When an oxygen substitutional (OC) in diamond (C) (charge +1, 1 unpaired electron, no free-carrier scattering, 1e20 defects/cm³) is calculated with HSE06 (partly with r²SCAN force constants) + T-matrix and Boltzmann transport (remark: the same calculation in r2SCAN missed its lab check on dopants that give free carriers; leaves out scattering by the defect's spin or reorientation; from a small supercell, whose images affect the defect strongly), the avg. phonon-defect scattering rate (ΔIFC only, f = 4 THz) is 0.16 ns⁻¹, the avg. phonon-defect scattering rate (ΔIFC only, f = 6 THz) is 0.92 ns⁻¹, the avg. phonon-defect scattering rate (ΔIFC only, f = 8 THz) is 3.4 ns⁻¹, the avg. phonon-defect scattering rate (ΔIFC only, f = 12 THz) is 29 ns⁻¹, the avg. phonon-defect scattering rate (ΔIFC only, f = 16 THz) is 96 ns⁻¹ and the avg. phonon-defect scattering rate (ΔIFC only, f = 24 THz) is 110 ns⁻¹.
We ran HSE06 (partly with r²SCAN force constants) + T-matrix and Boltzmann transport on magnesium-site gallium (GaMg) in MgO (charge +1, no free-carrier scattering, 1e20 defects/cm³) (remark: the same calculation in r2SCAN missed its lab check on dopants that give free carriers; the defect's scattering is probably a little low) and found that its avg. phonon-defect scattering rate (ΔIFC only, f = 2 THz) is 0.029 ns⁻¹, its avg. phonon-defect scattering rate (ΔIFC only, f = 3 THz) is 0.14 ns⁻¹, its avg. phonon-defect scattering rate (ΔIFC only, f = 4 THz) is 0.37 ns⁻¹, its avg. phonon-defect scattering rate (ΔIFC only, f = 6 THz) is 3.6 ns⁻¹, its avg. phonon-defect scattering rate (ΔIFC only, f = 8 THz) is 33 ns⁻¹ and its avg. phonon-defect scattering rate (ΔIFC only, f = 12 THz) is 72 ns⁻¹.
When carbon-site germanium (GeC) in 4H-SiC (#186) (4H polytype, hexagonal (h) C site, charge +1, 1 unpaired electron, no free-carrier scattering, 1e20 defects/cm³) is calculated with r²SCAN + T-matrix and Boltzmann transport (remark: this method missed its lab check on dopants that give free carriers; the defect's scattering is probably a little low; leaves out scattering by the defect's spin or reorientation; rough, as its electronic state depends on the k-points), the avg. phonon-defect scattering rate (ΔIFC only, f = 2 THz) is 0.67 ns⁻¹, the avg. phonon-defect scattering rate (ΔIFC only, f = 3 THz) is 3.6 ns⁻¹, the avg. phonon-defect scattering rate (ΔIFC only, f = 4 THz) is 13 ns⁻¹, the avg. phonon-defect scattering rate (ΔIFC only, f = 6 THz) is 88 ns⁻¹, the avg. phonon-defect scattering rate (ΔIFC only, f = 8 THz) is 210 ns⁻¹ and the avg. phonon-defect scattering rate (ΔIFC only, f = 12 THz) is 98 ns⁻¹.
We ran HSE06 (partly with r²SCAN force constants) + T-matrix and Boltzmann transport on indium-site cobalt (CoIn) in ZnInGaO<sub>4</sub> (#160) (ordered model, neutral, 1e20 defects/cm³) (remark: the same calculation in r2SCAN missed its lab check; the real, disordered material conducts heat much less well) and found that its avg. phonon-defect scattering rate (ΔIFC only, f = 0.5 THz) is 0.0047 ns⁻¹, its avg. phonon-defect scattering rate (ΔIFC only, f = 1 THz) is 0.072 ns⁻¹, its avg. phonon-defect scattering rate (ΔIFC only, f = 1.5 THz) is 0.36 ns⁻¹, its avg. phonon-defect scattering rate (ΔIFC only, f = 2 THz) is 1.1 ns⁻¹, its avg. phonon-defect scattering rate (ΔIFC only, f = 3 THz) is 31 ns⁻¹ and its avg. phonon-defect scattering rate (ΔIFC only, f = 4 THz) is 28 ns⁻¹.